Computed values

formula	symmetry	case	theory	remark	result
bcc Mo(110) / bcc W(110) junction	-	mean of 3 small samples, listed from the bottom up, strained by up to 0.3%, close-packed rows parallel, with about 50% of the atoms exchanged at random between the two interfacial planes	r2SCAN + Landauer transport	this method missed its lab check on sharp joins of pure metals; the mixing is imposed, and needn't be stable	Sharvin-corrected specific resistance 0.277 fΩ m²
O-covered Ru(0001) at a coverage of 7.9 O atoms/nm², starting from the clean surface	-	reaction H2O(g) → O(surface) + H2(g), 0.76 nm² slab cell	r2SCAN+rVV10	this method missed its lab check	ΔEr averaged over coverage from 0 to this value -0.44 eV
gas-phase reaction Ru(guan)2 → Ru(guan) + guan	-	guan: N,N'-diisopropyl-2-dimethylamidoguanidinato	PBE0-D3(BJ)	-	d(Ru-N) to the leaving ligand in the reactant 2.075 Å; total WMBO to the leaving ligand 0.96; total Bader charge of the departing ligand in the reactant complex -0.48 e; electronic dissociation energy with fragments kept at their geometries in the reactant 530 kJ mol⁻¹
gas-phase dissociative electron attachment e⁻ + RuMeF2 → RuMeF + F⁻	-	-	CCSD(T)//ωB97X-D3(BJ)	not checked against measurements	reaction threshold energy from thermochemistry at 0 K 1.34 eV
Ge(100)-(2×1), with one H on each dimer atom	-	reaction Ge-H* + SiH2Cl2 → Ge-Cl* + SiH3Cl, 1.28 nm² cell, gas at 10 Pa	transition-state theory on r2SCAN+rVV10	this method missed its lab check on sticking probabilities	log10 of the net rate per site in s⁻¹ at 150 °C, for this reaction in the absence of competing ones -12.7; log10 of the net rate per site in s⁻¹ at 250 °C, for this reaction in the absence of competing ones -10.2; log10 of the net rate per site in s⁻¹ at 350 °C, for this reaction in the absence of competing ones -8.4; log10 of the net rate per site in s⁻¹ at 450 °C, for this reaction in the absence of competing ones -7.1
Co–Pb pair (neutral atoms, isolated)	-	lowest-lying state found, rV(r)/(Z_1Z_2) in atomic units	scalar-relativistic r2SCAN	not checked against measurements; r2SCAN's free Co atom has a configuration that isn't the lowest in CCSD(T); lacks spin-orbit coupling, which matters here	Coulomb screening function at an internuclear distance of 1 Å 0.00594; Coulomb screening function at an internuclear distance of 1.1 Å 0.00419; Coulomb screening function at an internuclear distance of 1.2 Å 0.00294; Coulomb screening function at an internuclear distance of 1.3 Å 0.00204; Coulomb screening function at an internuclear distance of 1.4 Å 0.00140; Coulomb screening function at an internuclear distance of 1.5 Å 0.000944
atomic F adsorbed on θ-TaN(0001), with a full layer of NH in the places of the next N	-	coverage of 1.12 nm⁻²	RPBE	not checked against measurements; an idealized termination; at best metastable, as a reacted form is lower in r2SCAN+rVV10; a bond of the surface opens	energy of adsorption, negative when adsorption is favorable -3.38 eV; adsorption energy referenced to half a gas-phase F2 molecule -2.39 eV
bare Mo(110)	-	MoOCl4 adsorbed on a full inhibitor layer of ethanol (bound by EtOH → C2H5O* + ½ H2; 5.9 per nm²), 1.54 nm² cell	optB88-vdW//r2SCAN+rVV10	not checked against measurements; the adsorbed precursor is ionized, so this holds only at about one per cell	adsorption energy of the intact molecule, negative when bound -2.67 eV
charge-compensated Al/Si co-doped polar orthorhombic HfO2 (Pca2_1) with Al on 6.25% and Si on 3.12% of cation sites and vacancies on 1.56% of O sites	-	zero pressure, one Hf29Al2SiO63 SQS	LDA	-	εr^S (static, mean) 26.1; static k value along the long a-axis at fixed strain 19.0; clamped static relative permittivity along b 25.3; clamped static relative permittivity along the polar axis c 33.9
amorphous SiO2 film surface with an areal OH density of 4.1/nm²	-	HfCl4 adsorbed on a full inhibitor layer of tris(dimethylamino)(methyl)silane (bound by SiMe(NMe2)3 + H* → SiC5H15N2* + C2H7N; 1.4 per nm²), less one molecule per cell,, 1.45 nm² supercell, gas pressure 10 Pa	transition-state theory on HSE06-D3(BJ)//r2SCAN+rVV10	not checked against measurements; one patch of a glass that a learned potential made; the slab has a lower form; with estimated vibrations	log10 θeq of the intact molecule at 250 °C, neglecting reactions 0.0
polar orthorhombic (Pca21) Hf0.5Zr0.5O2 with Te on 6.25% of the cation sites	-	zero pressure, one Hf15Zr15Te2O64 SQS	r2SCAN+rVV10	-	εr^S (static, mean) 23.9; static k value along the long a-axis at fixed strain 22.0; clamped static relative permittivity along b 25.8; clamped static relative permittivity along the polar axis c 24.0
Ag	Fm-3m	Te substituting for Ag at the unstable stacking fault for 1/6[11-2] slip on (111)	r²SCAN	-	QTAIM charge of Te in the site adjacent to the fault plane -0.19 e; dNN(Te), site closest to fault plane 2.917 Å; Q_Bader(Te), far from the fault -0.18 e; nearest-neighbor distance of Te far from the fault 2.973 Å; V_rel (far from the fault) 11.7 Å³
diamond cubic Si	-	tellurium-vacancy complex, μ_tot(q = -1) = 1 μB, μ_tot(q = -2) = 0 μB	HSE06	it has rearranged away from the named sites; other motions may carry the capture; the carrier moves to other atoms on the way, and a lower barrier may exist; one vibration describes it poorly; such barriers missed their lab check, and real ones can be far lower	Marcus barrier for hole capture in charge state -2 0.52 eV
RuSi	Pm-3m	silicon self-interstitial	r²SCAN	-	point-defect relaxation volume from a 216-site supercell calculation 25.7 Å³; shortest defect–Si distance 2.13 Å
an O vacancy in a stack of amorphous Al2O3 between W(110) electrodes with 6.2 more O per nm²	-	5.4 Å from the electrode's outer plane at interface 1, in the amorphous Al2O3, at a site bonded to 4 Al, 8.8×10¹³ per cm²	LAK	one site in one model; includes a wider rearrangement of the stack; a lone defect's would differ; not checked against measurements	E_form (EF = electrode Fermi level, μ referenced to molecular O2) 4.64 eV; energy to transfer this site's O into an inner interstitial site of the electrode (negative if energetically favourable) 5.43 eV; relocation energy of oxygen from this site to the nearest interface (negative if favorable) 0.34 eV
Ga2O3 in the amorphous phase	-	O atom (bonded to 3 Ga at 1.81 to 2.03 Å), pristine, quenched model 3	r2SCAN with semicore states	such values missed their lab check; a learned potential made the glass	¹⁷O C_Q 4.76 MHz
gaseous BMeCl2	-	name: dichloro(methyl)borane	ωB97M-V//ωB97X-D3(BJ)	the ion is at best metastable	B(2p) character of the attached electron's orbital at the anion's equilibrium geometry 46 %; Cl(3p) character of the attached electron's orbital at the anion's equilibrium geometry 17 %; B(2s) character of the attached electron's orbital at the anion's equilibrium geometry 14 %; H(1s) character of the attached electron's orbital at the anion's equilibrium geometry 6 %; excess-electron MO fraction outside the free atoms' occupied AO shells (optimized anion) 16 %; RMS radius of the excess-electron orbital in the relaxed anion 2.0 Å
solid Hf(C5Me5)(BH4)3	-	molecular crystal, space group P-1, 2 formula units per primitive cell, hypothetical packing copied from the Zr analogue	r2SCAN+rVV10//rev-vdW-DF2	the same calculation in rev-vdW-DF2 missed its lab check on differences between like compounds	ΔE_sub (static, no vibrations) 102.8 kJ mol⁻¹; molar enthalpy of sublimation at T = 298 K, taken as the electronic sublimation energy minus 2RT 97.8 kJ mol⁻¹
amorphous In-Ga-Zn oxide (In:Ga:Zn = 2:1:2)	-	O atom (bonded to 3 In and 1 Ga; 3.02 Å from the defect) at an O vacancy holding one H (charge +1; as H on metal; the missing O was bonded to 3 In and 1 Ga; nearest metals Ga at 1.9 Å, In at 2.2 Å, In at 2.4 Å, In at 2.5 Å and Ga at 3.4 Å)	r²SCAN	not checked against measurements; a learned potential made the glass; without the cell's charged background, about 0.2 eV higher per unit of positive charge; with the core hole its sign may differ	initial-state O 1s core-level shift (CLS) from the mean O binding energy in the defect-free film 0.36 eV; initial-state O 1s core-level binding energy shift relative to the same atom in the defect-free structure 0.10 eV
amorphous HfO2 with 6.7 OH per nm²	-	reaction O-H* + Hf(NMe2)4 → O-Hf(NMe2)3* + HNMe2 (Hf(NMe2)4 = tetrakis(dimethylamido)hafnium) at a full inhibitor layer of (dimethylamino)trimethylsilane (bound by SiMe3(NMe2) + H* → SiC3H9* + C2H7N; 2.5 per nm²), 1.19 nm² cell, gas at 10 Pa	transition-state theory on optB88-vdW//r2SCAN+rVV10	not checked against measurements; a surface atom is drawn up, over an unknown barrier; one patch of a glass that a learned potential made; the top may be a constrained point on the way into the layer; with estimated vibrations	common logarithm of the rate coefficient for the reverse process (per second) at 250 °C 5.5
the reaction SiC* → C* + Si* on Al-terminated θ-CuAl2(001)	-	-	harmonic transition-state theory on optB88-vdW//rev-vdW-DF2	the same calculation in rev-vdW-DF2 missed its lab check on barriers; the saddle has no imaginary mode on a rigid slab	log10 kf(200 °C) in s⁻¹ 6.5; log10 kf(300 °C) in s⁻¹ 7.6; log10 kf(400 °C) in s⁻¹ 8.3; log10(k_rev/s⁻¹) at 300 °C, per site at unit coverages 4.7
Ga–Tl pair (neutral atoms, isolated)	-	lowest state identified, negative values mean the thallium end is negative	scalar-relativistic r2SCAN	-	dipole moment at a separation of 1.4 Å 0.34 D; dipole moment at a separation of 1.5 Å 0.41 D; dipole moment at a separation of 1.6 Å 0.44 D; dipole moment at a separation of 1.8 Å 0.48 D; dipole moment at a separation of 2 Å 0.51 D; dipole moment at a separation of 2.2 Å 0.56 D
gaseous Ru(OH)3	-	name: trihydroxoruthenium	ωB97M-V//ωB97X-D3(BJ)	-	Ru 4d character of the vertically ionized orbital 85 %; O 2p character of the vertically ionized orbital 10 %; RMS radius of the orbital vacated by vertical ionization 1.2 Å
Si dangling bond (two Si and one O back bonds) near the interface of ZrO2 on Si(001) with a SiO2 interlayer	-	0.6 Å into the silicon from its upper (001) interface with SiO2 (interface 1)	HSE06	one site in one model	spin-only total magnetic moment of the supercell, charge state -1 0.00 μB; shortest bond distance from the Si atom, to a neighbouring O, charge state -1 1.739 Å; IAO-based partial atomic charge on Si at total charge -1 0.17 e